When the reaction Cl* → Cl(g) (desorption of a radical) at a surface C atom on otherwise H-covered diamond(001)-2×1 (a neighbouring C bears H, 1.01 nm² cell) is calculated with HSE06-D3(BJ)//r2SCAN+rVV10 (remark: not checked against measurements), the desorption energy (E_des) is 4.01 eV.